DFT results

crystal	case	method	remark	log10 of the rate constant of crossing the barrier in s⁻¹ (from the adsorbed state, 25 °C)	log10 of the rate constant of crossing the barrier in s⁻¹ (from the adsorbed state, 250 °C)	log10 of the rate constant of crossing the barrier in s⁻¹ (from the adsorbed state, 600 °C)
amorphous SiO2 bearing 2.1 trimethylsiloxy groups and 2.1 OH groups per nm²	etch step (*O)3Si(OSi(CH3)3) + HF(g) + HF(g) → (*O)2SiF(OSi(CH3)3) + *OH + HF(g) (HF breaking the Si-O back bond, with a second HF as the proton's relay), Si site with initial Si-O bond lengths of 1.60, 1.60, 1.66 and 1.66 Å, cleavage of the 1.66 Å bond, 1.45 nm² surface cell	transition-state theory on RPBE//r2SCAN+rVV10	r2SCAN+rVV10 missed its lab check on barriers; one patch of a glass that a learned potential made; one site of one small amorphous model; the reference surface relaxed to a lower form	-10.8	-1.5	3.4